Simulation summary

[TASK] arsenic vacancy with added hydrogen near the interface of pseudomorphic In0.5Ga0.5As on InP(001), within In0.5Ga0.5As, 0.8 Å from interface no. 1 (remark: one site in one model; one charge is only metastable; the same calculation in HSE06 missed its lab check): transition level above valence band of In0.5Ga0.5As (+1/0) = -0.30 eV, transition level above valence band of In0.5Ga0.5As (-1/-2) = 1.08 eV
[ωB97M-V/C-PCM//B3LYP-D4] oxidation of the Si-Si bond in the silicon cluster model Si(SiH3)F2-SiH3 by H2O2 in aqueous solution, multistep oxidation, 1 extra explicit water, 1 M etchant (remark: this method missed its lab check; the change with temperature is unreliable): log10 of the Eyring rate per bond in s⁻¹ (80 °C, 1 mol/L of etchant) = -5.9
[transition-state theory on r2SCAN+rVV10] glassy InGaZnO4, reaction In-O + H2 → In-H + H-O of one molecule with one In-O bond, for cleavage of one typical In–O bond of length 2.26 Å, In center bound to 6 O, departing O bound to 2 Zn and 2 In, angles at O of 90°, 99° and 132° to the bond (remark: not checked against measurements; a learned potential made the glass; the search is unsure in glasses with a metal; reducing the cations instead may be far more favourable; no tunnelling or back reaction): log10 of the rate constant in s⁻¹ (once the molecule is beside the bond, 400 °C) = 7.1, log10 of the rate per bond in s⁻¹ (in equilibrium with the gas at 1 bar, 400 °C) = -6.2, log10 of the rate constant in s⁻¹ (once the molecule is beside the bond, 900 °C) = 9.3, log10 of the rate per bond in s⁻¹ (in equilibrium with the gas at 1 bar, 900 °C) = -0.8
[RPBE//rev-vdW-DF2] Ru(chd)(CO)3 adsorbed on Ru(10-15) precovered with 1.2 chd per nm², 1.69 nm² cell, chd: 1,3-cyclohexadiene (remark: the same calculation in rev-vdW-DF2 missed its lab check on clean surfaces; an adsorbed state may be short-lived): adsorption energy (negative if bound) = -0.91 eV
[PBEsol on HSE06 geometries] alpha-aluminum oxide, Cu in an interstitial position adjacent to substitutional Ga on the Al site, charge +3, spin 1, about C1 symmetry, nucleus: Cu with 6 O at 1.90 to 1.92 Å and 1 Al at 2.28 Å, part of the defect and with the most spin (remark: transition-metal guests' couplings missed their lab check; the orbital term is left out, and may be large): axial ⁶³Cu hyperfine coupling b (A∥ = a + 2b) = -8.05 MHz
[HISS] Si vacancy decorated with 4 H atoms near the interface of SiO2 on Si-strained Si0.75Ge0.25(001), within Si0.75Ge0.25, 3.5 Å from interface no. 1 (remark: one site in one model; a nearby site is lower; a lower state of another sort isn't counted; includes a wider rearrangement of the stack; not checked against measurements): passivation reaction energy (negative if exothermic) exchanging atoms with H2 molecules (Fermi level at mid-gap of Si0.75Ge0.25) = -3.50 eV
[optB88-vdW//rev-vdW-DF2] the reaction Ti(N(CH3)2)3(Cp)* → Ti(cyclo[CCHCHCHCH])(N(CH3)2)3* + H* on Si-terminated C54-TiSi2(111) (remark: the same calculation in rev-vdW-DF2 missed its lab check): activation barrier from the adsorbed reactant = 1.17 eV, energy of the transition state relative to the gas-phase reactant = -0.21 eV
[ωB97X-D3(BJ)] product-side complex on the gas-phase ligand-exchange pathway from BH2Br + AlH3 to BH3 + AlH2Br, in the singlet electronic state: Al-Br distance (bond that the reaction forms) = 2.24 Å, Al-Br Mayer bond order (bond that the reaction forms) = 1.20
[DFT-r2SCAN] non-crystalline In–Ga–Zn oxide with [In]:[Ga]:[Zn] = 5:1:3, O atom (bonded to 3 In; 3.31 Å from the defect) at an O vacancy with one H 2.5 Å away (charge -1; as H on metal; the missing O was bonded to 3 In and 1 Zn; the metals nearest to the vacant site are In at 1.6 Å, In at 1.8 Å, Zn at 2.7 Å, In at 2.7 Å and In at 3.3 Å) (remark: not checked against measurements; a learned potential made the glass; metals trap two of the electrons, and in HSE06 such forms are almost never as stable as charge +1; without the cell's charged background, about 0.2 eV higher per unit of positive charge; with the core hole its sign may differ): initial-state O 1s binding-energy shift (relative to its element's mean in the defect-free film) = -0.63 eV, initial-state O 1s binding-energy shift (relative to the same atom without the defect) = -0.26 eV
[rev-vdW-DF2] Cl* on Si-terminated IrSi(011) (b < a < c) pre-covered with 5.1 F nm⁻², surface cell area 1.57 nm²: net Bader charge on the adsorbate = -0.32 e, work function change on adsorption = -0.02 eV, highest harmonic wavenumber of the adsorbate = 255 cm-1
[r2SCAN molecular dynamics] ordered In0.5Ga0.5As, primary knock-on indium atom, ZB with CuAu ordering, 4 As nearest neighbours, 144-atom cell, 0 K, PKA direction [-0.52 -0.3 1], 24° off the nearest-neighbour bond, straight-line miss distance 1.1 Å at the As atom 2.4 Å ahead: greatest kinetic energy of any other atom (after a recoil of 6.91 eV) = 3.2 eV, greatest kinetic energy of any other atom (after a recoil of 8.29 eV) = 3.9 eV, greatest kinetic energy of any other atom (after a recoil of 9.95 eV) = 4.7 eV, greatest kinetic energy of any other atom (after a recoil of 11.9 eV) = 5.7 eV, greatest kinetic energy of any other atom (after a recoil of 14.3 eV) = 6.8 eV, greatest kinetic energy of any other atom (after a recoil of 15.7 eV) = 7.5 eV
[r2SCAN + transition-state theory with r2SCAN vibrations] Al6Re (Cmcm), ideal stoichiometry (remark: this method missed its lab check on diffusion in compounds; a lower path may exist): Arrhenius activation energy at 300 °C of the net-transport (not tracer) diffusivity of Al (along a) = 1.98 eV, log10 of the net-transport (not tracer) diffusivity of Al in cm²/s at 100 °C (along a) = -28.9, log10 of the net-transport (not tracer) diffusivity of Al in cm²/s at 300 °C (along a) = -19.6, log10 of the net-transport (not tracer) diffusivity of Al in cm²/s at 400 °C (along a) = -17.0, prefactor of the net-transport (not tracer) diffusivity of Al (along a) = 0.007 cm²/s, activation volume of the net-transport (not tracer) diffusivity of Al (along a) = -0.04 atomic volumes
[r2SCAN+rVV10] zb-ZnO:Na,Ga with Na on 8.33% and Ga on 8.33% of cation sites, cell and ions relaxed to zero stress, single Zn40Na4Ga4O48 SQS cell: effective coordination number of O = 3.8, mean bond length of O = 1.960 Å
[ωB97M-V//ωB97X-D3(BJ)] the gas-phase ion-pair formation e⁻ + GeH3(hmds) → GeH2(hmds)⁺ + H⁻ + e⁻, hmds: bis(trimethylsilyl)amido (remark: not checked against measurements): thermochemical threshold energy at 0 K = 8.91 eV
[RPBE on r2SCAN geometries] IrAl (Pm-3m), Mo migration by the vacancy mechanism, on Ir's site, paired with a vacancy of Ir (remark: not checked against measurements; a structure wasn't relaxed in its final electronic state; an upper bound; activation energies built on it missed their lab check): migration barrier (in all three dimensions) = 4.43 eV, top of the highest hop in which the guest moves (above the lowest guest-vacancy pair) = 4.26 eV
[RPBE] B diffusion along the coincidence interface of Ru(0001) with β-Si3N4(0001), 25:3 coincidence cell, rotation angle 30°, Si3N4 strained by 2.6% and 2.6% (remark: the same calculation in r2SCAN missed its lab check; an idealized interface): activation energy including any defect formation (along [2-1-10]) = 1.82 eV, activation energy including any defect formation (along [01-10]) = 1.82 eV, activation energy in the easiest direction minus the bulk's = 0.15 eV, activation energy in the easiest direction minus the bulk's, plus the segregation energy = -1.53 eV
[DFT-HSE06] molybdite (molybdenum(VI) oxide), substitutional Se on the O site, at the 4c position, 1 × Mo at ⟨d⟩ = 1.67 Å (remark: a lower state may be missing; a further charge may be stable): highest stable charge = 6 e, lowest stable charge = 0.00 e
[DFT-PBEsol] SiO2(101) (α-cristobalite, 4.9 single silanols/nm²), band of the O-H stretch of hydrogen-bonded OH bonded to Hf and Si (one mode per cell) at the reacting site before the step O-HfCl3* + H2O2 → O-HfCl2(OOH)* + HCl (earlier: HfCl4 binds at O-H and loses Cl as HCl), cell area 1.6 nm² (remark: not checked against measurements): infrared intensity (per cell, field normal to the surface) = 2.2 km/mol
[PBE0-D3(BJ) on r2SCAN+rVV10 geometries] glassy GeO2, reaction Ge-O + NH3 → Ge-NH2 + H-O of one molecule with one Ge-O bond, one site picked for a low-lying product, d(Ge–O) = 1.76 Å, ∠Ge–O–Ge = 142°, attacked Ge bound to 4 O, leaving O to 2 Ge (remark: barely checked against measurements; a learned potential made the glass; probably about 0.2 eV too low, to judge by coupled cluster on molecules): transition-state energy (relative to the free gas and the empty glass) = 0.02 eV, activation barrier (from the molecule's lowest state beside the bond) = 0.55 eV
[binary-encounter-Bethe (BEB) theory on G0W0 levels//ωB97X-D3(BJ)] gaseous nPr, name: propyl radical (remark: not checked against measurements): total electron-impact ionization cross section at 10 eV = 0.148 Å², total electron-impact ionization cross section at 12 eV = 0.341 Å², total electron-impact ionization cross section at 15 eV = 1.09 Å², total electron-impact ionization cross section at 20 eV = 3.08 Å², total electron-impact ionization cross section at 30 eV = 6.09 Å², total electron-impact ionization cross section at 50 eV = 8.49 Å²
[r2SCAN-D4/SMD//B3LYP-D4] Si-C bond oxidation by H2O2(aq) (low-k organosilicate, cluster model Si(OSiH3)(OH)2-CH3), stepwise oxidation mechanism, 3 additional explicit waters, etchant concentration 1 mol/L (remark: this method missed its lab check): Gibbs energy of the reactant complex relative to the separated reactants (25 °C) = 13.3 kJ/mol, Gibbs energy of the intermediate relative to the separated reactants (adduct, 25 °C) = 82.7 kJ/mol, Gibbs energy of the second transition state relative to the separated reactants (C-O forms, Si-C breaks and O-O breaks, 25 °C) = 113.6 kJ/mol, Gibbs energy of the product complex relative to the separated reactants (25 °C) = -321.5 kJ/mol
[r2SCAN + Kubo-Greenwood on PBEsol geometries] copper dialuminide (CuAl2) (I4/mcm), random substitution of copper by nickel, mean over directions with stationary atoms, defect-to-lattice-site ratio 24.8:100, or 74% of the copper positions (remark: the extrapolation to zero broadening is over 20% unsure; may be somewhat high, as the method gives the perfect crystal a resistivity too): residual resistivity = 4.8 μΩ cm, residual resistivity per defect concentration = 0.19 μΩ cm per % of sites
[TASK on r2SCAN geometries] α-Ga2O3 in space group R-3c with W on 1.56% of its Ga sites, N(W) = 6.5×10²⁰ cm⁻³, neutral dopants arranged periodically, fixed undoped r2SCAN cell, without spin-orbit interaction (remark: not checked against measurements): band velocity relative to the undoped band's (corrected for the array's band folding, conduction band, at the level that one electron per dopant would reach) = 0.99, spectral weight kept by the unfolded band (conduction band, at the level that one electron per dopant would reach) = 99 %, share of the band on W (conduction band, at the level that one electron per dopant would reach) = 0.3 %, share of the band on the replaced atom before doping (conduction band, at the level that one electron per dopant would reach) = 0.9 %
[PBEsol ΔSCF on r2SCAN+rVV10 geometries] clean Al(111) surface, F atom (bonded to Mo; F-Mo 1.86 Å; one of 2 alike) of intact adsorbed MoF6, θ = 0.91 nm⁻² (remark: its lab check passed, but had no case like this; at best metastable, as a reacted form is lower; a charge-transfer final state, so the main line may lie higher): core-level F 1s binding energy (from the Fermi level, calibrated to one measured line) = 683.83 eV